Simulation summary

Formula  Space group  Case  Method  Isotropic ¹⁴N hyperfine coupling a [MHz]  Axial ¹⁴N hyperfine coupling b (A∥ = a + 2b) [MHz]  Quadrupole coupling eQVzz/h of ¹⁴N [MHz]  Net spin on the atom (in its Voronoi cell) [electrons]
wurtzite AlN  -  vacancy–hafnium defect pair (Va_N–Hf_Al), charge +1, spin 1/2, about Cs symmetry, nucleus: N with 4 Al at 1.86 to 1.91 Å, 4.23 Å from the atom with the most spin, mean of 2 alike  DD-PBE0 on HSE06 geometries  2.18  0.47  0.28  0.008
h-BN  P6_3/mmc, no. 194  oxygen–magnesium defect pair (O_N–Mg_B), at the measured lattice, charge +1, spin 1/2, about Cs symmetry, nucleus: N with 3 B at 1.44 to 1.45 Å, 2.43 Å from the atom with the most spin, mean of 2 alike, the higher in isotropic coupling's size of 2 such  DD-PBE0 on HSE06 geometries  5.35  1.71  0.18  0.027